crystal, system, theory, remark, energy of the initial state relative to the neutral dangling bond alone and H2 in the gas [eV], energy of the transition state relative to the neutral dangling bond alone and H2 in the gas [eV], energy of the final state relative to the neutral dangling bond alone and H2 in the gas [eV], reaction energy from separated reactants to separated products [eV]
Si-centred dangling bond with O₂Si back-bonds near the interface of SiO2 grown on Si(110), "1.4 Å into the amorphous SiO2 from interface 1, total charge 0, reaction: Si• + H2 → Si-H + H", HSE06, "one path at one site in one model; the released atom ends up bonded, not free; this method missed its lab check", 0.16, 1.00, 0.18, 0.72
"C dangling bond (backed by three Si, a C adatom over a second-layer C) near the interface of nitrided SiO2 on the polar faces of 4H-SiC", "0.5 Å into the amorphous SiO2 from interface 1, the Si face, (0001), of 4H-SiC against nitrided SiO2, total charge 0, reaction: C• + H2 → C-H + H", LC-ωPBE, one path at one site in one model; the same calculation in HSE06 missed its lab check, 0.07, 0.50, -0.12, -0.17